compound, case, theory, remark, result
baddeleyite-type HfO2, "W incorporated on the Hf sublattice, charge -2, spin 1, about C1 symmetry, nucleus: O with 2 Hf at 2.01 to 2.04 Å and 1 W at 2.05 Å, 2.05 Å from the atom with the most spin", DD-PBE0 on HSE06 geometries, this charge is never the stable one, isotropic ¹⁷O hyperfine coupling a -2.99 MHz; axial ¹⁷O hyperfine coupling b (A∥ = a + 2b) 3.76 MHz; quadrupole coupling eQVzz/h of ¹⁷O 1.87 MHz; net spin on the atom (in its Voronoi cell) 0.096 electrons
subsurface interstitial C under the Ru(10-10) surface, "1.4 C atoms/nm², most stable site 2.15 to 4.3 Å deep", rev-vdW-DF2, -, vibrational frequency of C in the fixed host (lowest of three modes) 565 cm⁻¹; vibrational frequency of C in the fixed host (middle of three modes) 632 cm⁻¹; vibrational frequency of C in the fixed host (highest of three modes) 635 cm⁻¹
4H-SiC, "Cu incorporated on the Si sublattice, 4H polytype, charge +1, spin 1, on the hexagonal site of Si, about C1 symmetry, nucleus: C with 3 Si at 1.88 to 1.90 Å and 1 Cu at 2.02 Å, 3.27 Å from the atom with the most spin", r2SCAN on HSE06 geometries, in a test radical the isotropic part was over 25% off the all-electron value, isotropic ¹³C hyperfine coupling a 10.9 MHz; axial ¹³C hyperfine coupling b (A∥ = a + 2b) 4.26 MHz
gas-phase dissociative electron attachment e⁻ + Sn(OMe) → Sn⁻ + OCH3, -, PBE0-D3(BJ)//ωB97X-D3(BJ), not checked against measurements, thermochemical threshold energy at 0 K 1.74 eV